Computed values

Q: What does r2SCAN+D3(BJ) give for Sn3S4Se2 (Cm)?
A: The formation energy is -0.54 eV per atom.

Task: estimate the DFT (PBEsol) result for Sr3CaSe8 (P2) (+1.6% uniaxial strain along [001]) (remark: without LO-TO splitting).
Answer: highest zone-center phonon 232 cm⁻¹